Task: estimate the r2SCAN+DMFT at 600 K with a fixed double counting result for FeNiSbAs in Pmn2₁ (double counting: fixed, bands: r2scan, kelvin: 600).
Answer: spectral weight on magnetic ions normalised to the total at the poorer edge of the DMFT energy gap, assigned 0 if there is no gap or a broad band sets it 0.00 %

Task: estimate the r2SCAN+DMFT at 600 K result for Zr2Mn3Ge in P63/mmc (double counting: following, kelvin: 600).
Answer: spectral weight on magnetic ions normalised to the total at the poorer edge of the DMFT energy gap, assigned 0 if there is no gap or a broad band sets it 0.00 %